Computed values

NbRhSb (Pnma), (210) facet by DFT-r2SCAN → surface formation energy 1.31 J m⁻²
RbInTe2 (I4/mcm), (100) facet by r2SCAN+rVV10 → surface formation energy 0.30 J m⁻²
Cu2O3 (R-3c), (10-14) facet by r2SCAN+U → surface formation energy 0.75 J m⁻²
MgHfO3 (R3c), (11-20) facet by DFT-r2SCAN → surface formation energy 1.81 J m⁻²